Simulation summary

## Al₂MgSiN₄ (space group Pmn2₁, #31), temperature: 300
r²SCAN results
lattice thermal conductivity along c at 300 K by the Boltzmann equation in r2SCAN: 107.67 W/(m K)

## Hf₃SnO₈ (hafnium tin oxide) (space group P1̄, #2), temperature: 300
r²SCAN results
lattice thermal conductivity along c at 300 K by the Boltzmann equation in r2SCAN: 6.91 W/(m K)